## hydroxylated (-111) facet of m-HfO2 bearing 2.3 terminal and 2.3 bridging OH groups plus 2.3 adsorbed H2O per nm², O atom (in C4H10AlO; bonded to C and Al, and to Hf of the surface) of the adsorbed product of the step O-H* + AlMe2(OiPr) → O-AlMe(OiPr)* + CH4, coverage 0.76 per nm²
r²SCAN ΔSCF on r²SCAN+rVV10 geometries results
remark: its lab check passed, but had no case like this; the product may have lower forms
binding energy E_b of the oxygen 1s level with respect to the vacuum level of the surface without adsorbates (calibrated to one measured line): 536.53 eV
E_B(O 1s) − E_B(substrate O 1s): 1.79 eV
ΔBE_initial(O 1s) vs. substrate peak: 0.84 eV
final-state component of the O 1s CLS (referenced to the substrate line): 0.95 eV

## (101) surface of α-cristobalite SiO2 with a single-silanol density of 4.9 nm⁻², surface O atom (bonded to H and Si, and to Sr of the adsorbate; 0.1 Å above the adsorbate-free surface's top heavy atom) beside intact adsorbed Sr(C5Me5)2, coverage 0.61 per nm²
r²SCAN ΔSCF on r²SCAN+rVV10 geometries results
remark: its lab check passed, but had no case like this; at best metastable, as a reacted form is lower
binding energy E_b of the oxygen 1s level with respect to the vacuum level of the surface without adsorbates (calibrated to one measured line): 538.59 eV
E_B(O 1s) − E_B(substrate O 1s): 0.62 eV
ΔBE_initial(O 1s) vs. substrate peak: 0.32 eV
final-state component of the O 1s CLS (referenced to the substrate line): 0.30 eV

## fluorinated hexagonal (wurtzite) ZnO(10-10) with a surface F density of 11.9 nm⁻², surface O atom (bonded to H and 3 Zn; 1.7 Å below the adsorbate-free surface's top heavy atom) beside reacted HF (split into F (on Zn) and H (on O)), coverage 0.75 per nm²
PBEsol ΔSCF on r²SCAN+rVV10 geometries results
remark: its lab check passed, but had no case like this; the surface is metastable, as it has a lower form; other products may be lower
binding energy E_b of the oxygen 1s level with respect to the vacuum level of the surface without adsorbates (calibrated to one measured line): 539.44 eV
E_B(O 1s) − E_B(substrate O 1s): 2.25 eV